| Formula | System | Functional | Remark | Number of severed backbonds in the slab cell |
|---|---|---|---|---|
| initially bare α-Al2O3(1-102) with 6.6 × 10¹⁴ O atoms/cm² each replaced by 2 Cl | surface unit cell of 1.22 nm² | r2SCAN+rVV10 | a rebuilt layer, which a real surface needn't reach | 5 |
| GaN(10-10), with one NH2 on each top Ga and one H on each top N, after replacing 4.1 NH2 per nm² by Br | 0.99 nm² cell | r2SCAN+rVV10 | - | 0 |
| asymmetric-dimer Si0.5Ge0.5(100)-p(2×2) dosed from the pristine state to 1.6 adsorbed Cl per nm² | surface unit cell of 1.23 nm² | r2SCAN+rVV10 | one random arrangement of the alloy | 0 |
| hydroxylated, reconstructed tetragonal SrTiO3(001) with a SrO termination, twofold Sr-bridging OH and lattice OH, following replacement of 0.8 OH per nm² by Br | surface unit cell of 1.21 nm² | r2SCAN+rVV10 | - | 0 |